DFT results

According to ωB97M-V/SMD//B3LYP-D4 with no outer waters, [Ge(H$_3$SiO$_4$)(OH)$_3$] dissolved in water (tetrahedral, singlet, ligand bound by 1 O, protonated at O ×3; ligand, in any protonation state: silicate) has an orbital energy of the HOMO of -11.549 eV, a LUMO level (possibly a diffuse orbital) of 0.386 eV, an implicit solvation energy of -123.8 kJ/mol and a total dipole moment of 5.21 D.

At the ωB97M-V/SMD//B3LYP-D4 with no outer waters level, [MgCl(H$_2$O)$_5$]+ in water (octahedral, spin multiplicity 1) shows an orbital energy of the HOMO of -9.872 eV, a LUMO level (possibly a diffuse orbital) of 0.408 eV, an implicit solvation energy of -374.9 kJ/mol and a dipole moment μ about the centre of mass of 14.96 D.

At the ωB97M-V/SMD//B3LYP-D4 with no outer waters level, Fe(C$_3$H$_7$NO$_2$)(OH)(H$_2$O)$_4$²⁺ (aq) (octahedral, sextet, ligand bound by 1 carboxyl O, protonated at amine N; ligand, in any protonation state: L-alaninate) shows an orbital energy of the HOMO of -10.716 eV, a LUMO level (possibly a diffuse orbital) of -1.335 eV, an implicit solvation energy of -898.3 kJ/mol and a dipole moment μ about the centre of mass of 18.40 D.

According to ωB97M-V/SMD//B3LYP-D4 with no outer waters, [Ge(H$_2$PO$_4$)$_2$(OH)$_2$(H$_2$O)] dissolved in water (trigonal bipyramidal, singlet, ligand bound by 2 phosphoryl O, protonated at phosphoryl O ×4; ligand, in any protonation state: phosphate) has an orbital energy of the HOMO of -11.050 eV, a LUMO level (possibly a diffuse orbital) of 0.420 eV, an implicit solvation energy of -161.5 kJ/mol and a total dipole moment of 13.52 D.

According to ωB97M-V/SMD//B3LYP-D4 with no outer waters, [Cr(NH$_3$)$_6$]³⁺ dissolved in water (octahedral, S = 3/2) has an orbital energy of the HOMO of -11.913 eV, a LUMO level (possibly a diffuse orbital) of 0.413 eV, an implicit solvation energy of -1803.4 kJ/mol and a dipole moment μ about the centre of mass of 0.02 D.

According to ωB97M-V/SMD//B3LYP-D4 with no outer waters, [WO$_2$(C$_6$H$_5$O$_3$)(OH)(H$_2$O)] dissolved in water (distorted octahedral, singlet, ligand bound by 1 carbonyl O and 1 phenolic O; ligand, in any protonation state: maltolate) has an orbital energy of the HOMO of -8.988 eV, a LUMO level (possibly a diffuse orbital) of 0.172 eV, an implicit solvation energy of -142.2 kJ/mol and a total dipole moment of 17.71 D.

At the ωB97M-V/SMD//B3LYP-D4 with no outer waters level, [Hf(C$_2$F$_3$O$_2$)(OH)$_3$(H$_2$O)$_2$] dissolved in water (distorted octahedral, singlet, ligand bound by 1 carboxyl O; ligand, in any protonation state: trifluoroacetate) shows an orbital energy of the HOMO of -10.909 eV, a LUMO level (possibly a diffuse orbital) of 0.616 eV, an implicit solvation energy of -151.0 kJ/mol and a total dipole moment of 8.84 D.

At the ωB97M-V/SMD//B3LYP-D4 with no outer waters level, [Ca(C$_2$H$_3$O$_2$)(H$_2$O)$_6$]+ in water (dodecahedral, singlet, ligand bound by 2 carboxyl O; ligand, in any protonation state: acetate) shows an orbital energy of the HOMO of -10.126 eV, a LUMO level (possibly a diffuse orbital) of 0.390 eV, an implicit solvation energy of -371.9 kJ/mol and a dipole moment μ about the centre of mass of 15.82 D.

At the ωB97M-V/SMD//B3LYP-D4 with no outer waters level, Sc(NH$_3$)(OH)(H$_2$O)$_4$²⁺ (aq) (octahedral, spin multiplicity 1) shows an orbital energy of the HOMO of -11.391 eV, a LUMO level (possibly a diffuse orbital) of 0.343 eV, an implicit solvation energy of -897.9 kJ/mol and a dipole moment μ about the centre of mass of 8.46 D.

At the ωB97M-V/SMD//B3LYP-D4 with no outer waters level, [Sn(C$_3$H$_2$O$_4$)(OH)$_2$(H$_2$O)$_2$] dissolved in water (octahedral, singlet, ligand bound by 2 carboxyl O; ligand, in any protonation state: malonate) shows an orbital energy of the HOMO of -10.279 eV, a LUMO level (possibly a diffuse orbital) of 0.169 eV, an implicit solvation energy of -228.0 kJ/mol and a total dipole moment of 18.04 D.

At the ωB97M-V/SMD//B3LYP-D4 with no outer waters level, CrF(H$_2$O)$_5$²⁺ (aq) (octahedral, S = 3/2) shows an orbital energy of the HOMO of -11.586 eV, a LUMO level (possibly a diffuse orbital) of -0.147 eV, an implicit solvation energy of -1003.8 kJ/mol and a dipole moment μ about the centre of mass of 9.66 D.

At the ωB97M-V/SMD//B3LYP-D4 with no outer waters level, the YF$_5$(H$_2$O)²⁻ ion in water solution (octahedral, spin multiplicity 1) shows an orbital energy of the HOMO of -11.167 eV, a LUMO level (possibly a diffuse orbital) of 0.772 eV, an implicit solvation energy of -904.3 kJ/mol and a dipole moment μ about the centre of mass of 8.81 D.

According to ωB97M-V/SMD//B3LYP-D4 with no outer waters, MoO(OH)(H$_2$O)$_4$²⁺ (aq) (distorted octahedral geometry, doublet spin state) has an orbital energy of the HOMO of -10.350 eV, a LUMO level (possibly a diffuse orbital) of -1.220 eV, an implicit solvation energy of -1037.6 kJ/mol and a dipole moment μ about the centre of mass of 12.76 D.

According to ωB97M-V/SMD//B3LYP-D4 with no outer waters, Co(NH$_2$OH)$_2$(H$_2$O)$_4$²⁺ (aq) (octahedral, quartet, ligand bound by 1 O on N and 1 amine N, protonated at O on N and amine N; ligand, in any protonation state: hydroxylamine) has an orbital energy of the HOMO of -9.852 eV, a LUMO level (possibly a diffuse orbital) of 0.424 eV, an implicit solvation energy of -902.7 kJ/mol and a dipole moment μ about the centre of mass of 9.82 D.

According to ωB97M-V/SMD//B3LYP-D4 with no outer waters, [MoO$_2$(OH)$_2$(H$_2$O)] dissolved in water (distorted trigonal bipyramidal, singlet) has an orbital energy of the HOMO of -11.196 eV, a LUMO level (possibly a diffuse orbital) of 0.038 eV, an implicit solvation energy of -120.3 kJ/mol and a total dipole moment of 10.47 D.

According to ωB97M-V/SMD//B3LYP-D4 with no outer waters, the SnF(OH)$_5$²⁻ ion in water solution (octahedral, spin multiplicity 1) has an orbital energy of the HOMO of -10.017 eV, a LUMO level (possibly a diffuse orbital) of 0.597 eV, an implicit solvation energy of -916.9 kJ/mol and a dipole moment μ about the centre of mass of 4.39 D.

According to ωB97M-V/SMD//B3LYP-D4 with no outer waters, aqueous [Ru(C2H6O2)(H2O)4]³⁺ (octahedral, doublet, ligand bound by 2 alcohol OH, protonated at coordinated alcohol O ×2; ligand, in any protonation state: ethylene glycol) has an orbital energy of the HOMO of -10.657 eV, a LUMO level (possibly a diffuse orbital) of -1.846 eV, an implicit solvation energy of -1920.0 kJ/mol and a dipole moment μ about the centre of mass of 7.62 D.

At the ωB97M-V/SMD//B3LYP-D4 with no outer waters level, aqueous [TaO(OH)4(H2O)]⁻ (distorted octahedral, singlet) shows an orbital energy of the HOMO of -10.027 eV, a LUMO level (possibly a diffuse orbital) of 0.773 eV, an implicit solvation energy of -378.6 kJ/mol and a dipole moment μ about the centre of mass of 13.28 D.

At the ωB97M-V/SMD//B3LYP-D4 with no outer waters level, [Pb(C$_2$H$_3$O$_2$)(H$_2$O)$_3$]+ in water (roughly square pyramidal, singlet, ligand bound by 2 carboxyl O; ligand, in any protonation state: acetate) shows an orbital energy of the HOMO of -10.162 eV, a LUMO level (possibly a diffuse orbital) of 0.586 eV, an implicit solvation energy of -345.3 kJ/mol and a dipole moment μ about the centre of mass of 10.10 D.

At the ωB97M-V/SMD//B3LYP-D4 with no outer waters level, the Cd(C$_2$H$_4$O$_7$P$_2$)(H$_2$O)$_4$²⁻ ion in water solution (distorted octahedral, singlet, ligand bound by 2 phosphoryl O, protonated at alcohol O; ligand, in any protonation state: 1-hydroxyethane-1,1-diphosphonate) shows an orbital energy of the HOMO of -9.085 eV, a LUMO level (possibly a diffuse orbital) of 0.599 eV, an implicit solvation energy of -1034.4 kJ/mol and a dipole moment μ about the centre of mass of 30.05 D.

At the ωB97M-V/SMD//B3LYP-D4 with no outer waters level, the aqueous C$_4$H$_2$O$_4$²⁻ ion (singlet; ligand, in any protonation state: maleate) shows an orbital energy of the HOMO of -9.112 eV, a LUMO level (possibly a diffuse orbital) of 1.179 eV, an implicit solvation energy of -893.0 kJ/mol and a dipole moment μ about the centre of mass of 7.71 D.

At the ωB97M-V/SMD//B3LYP-D4 with no outer waters level, aqueous [Fe(C6H4N3)(H2O)5]⁺ (octahedral, quintet, ligand bound by 1 ring N; ligand, in any protonation state: benzotriazole) shows an orbital energy of the HOMO of -8.475 eV, a LUMO level (possibly a diffuse orbital) of 0.491 eV, an implicit solvation energy of -326.9 kJ/mol and a dipole moment μ about the centre of mass of 15.77 D.

At the ωB97M-V/SMD//B3LYP-D4 with no outer waters level, aqueous [PbCl2(H2O)] (trigonal pyramidal, singlet) shows an orbital energy of the HOMO of -9.562 eV, a LUMO level (possibly a diffuse orbital) of 0.513 eV, an implicit solvation energy of -146.4 kJ/mol and a total dipole moment of 13.11 D.

According to ωB97M-V/SMD//B3LYP-D4 with no outer waters, aqueous [NbF7]²⁻ (capped trigonal prismatic, singlet) has an orbital energy of the HOMO of -11.615 eV, a LUMO level (possibly a diffuse orbital) of 0.730 eV, an implicit solvation energy of -820.1 kJ/mol and a dipole moment μ about the centre of mass of 1.30 D.

According to ωB97M-V/SMD//B3LYP-D4 with no outer waters, [CuF(H$_2$O)$_2$] dissolved in water (T-shaped, singlet) has an orbital energy of the HOMO of -8.600 eV, a LUMO level (possibly a diffuse orbital) of 0.575 eV, an implicit solvation energy of -120.1 kJ/mol and a total dipole moment of 9.45 D.

According to ωB97M-V/SMD//B3LYP-D4 with no outer waters, [Cr(C$_3$H$_2$O$_4$)(H$_2$O)$_4$]+ in water (octahedral, quartet, ligand bound by 2 carboxyl O; ligand, in any protonation state: malonate) has an orbital energy of the HOMO of -10.242 eV, a LUMO level (possibly a diffuse orbital) of 0.151 eV, an implicit solvation energy of -495.0 kJ/mol and a dipole moment μ about the centre of mass of 21.82 D.

At the ωB97M-V/SMD//B3LYP-D4 with no outer waters level, Fe(C$_3$H$_4$N$_2$)(OH)(H$_2$O)$_4$²⁺ (aq) (octahedral, sextet, ligand bound by 1 ring N, protonated at ring N; ligand, in any protonation state: pyrazole) shows an orbital energy of the HOMO of -10.101 eV, a LUMO level (possibly a diffuse orbital) of -1.579 eV, an implicit solvation energy of -899.6 kJ/mol and a dipole moment μ about the centre of mass of 14.70 D.

At the ωB97M-V/SMD//B3LYP-D4 with no outer waters level, [Y(C$_4$H$_4$O$_6$)(H$_2$O)$_5$]+ in water (dodecahedral, singlet, ligand bound by 1 alcohol OH and 2 carboxyl O, protonated at alcohol O and coordinated alcohol O; ligand, in any protonation state: L-tartrate) shows an orbital energy of the HOMO of -9.944 eV, a LUMO level (possibly a diffuse orbital) of 0.417 eV, an implicit solvation energy of -572.8 kJ/mol and a dipole moment μ about the centre of mass of 31.46 D.

According to ωB97M-V/SMD//B3LYP-D4 with no outer waters, Ga(NO$_3$)(H$_2$O)$_5$²⁺ (aq) (octahedral, singlet, ligand bound by 1 O; ligand, in any protonation state: nitrate) has an orbital energy of the HOMO of -11.174 eV, a LUMO level (possibly a diffuse orbital) of 0.154 eV, an implicit solvation energy of -1085.5 kJ/mol and a dipole moment μ about the centre of mass of 22.65 D.

According to ωB97M-V/SMD//B3LYP-D4 with no outer waters, aqueous [Ru(CN)(H2O)5]²⁺ (octahedral, doublet, ligand bound by 1 C; ligand, in any protonation state: cyanide) has an orbital energy of the HOMO of -10.321 eV, a LUMO level (possibly a diffuse orbital) of -1.667 eV, an implicit solvation energy of -1048.0 kJ/mol and a dipole moment μ about the centre of mass of 14.93 D.

According to ωB97M-V/SMD//B3LYP-D4 with no outer waters, aqueous [Ru(C3H6NO2)(H2O)4]²⁺ (octahedral, doublet, ligand bound by 1 amine N and 1 carboxyl O; ligand, in any protonation state: β-alaninate) has an orbital energy of the HOMO of -9.947 eV, a LUMO level (possibly a diffuse orbital) of -1.337 eV, an implicit solvation energy of -1031.2 kJ/mol and a dipole moment μ about the centre of mass of 22.08 D.

According to ωB97M-V/SMD//B3LYP-D4 with no outer waters, aqueous-phase [TaF$_4$(OH)$_2$]− (octahedral, spin multiplicity 1) has an orbital energy of the HOMO of -11.455 eV, a LUMO level (possibly a diffuse orbital) of 0.896 eV, an implicit solvation energy of -258.4 kJ/mol and a dipole moment μ about the centre of mass of 6.82 D.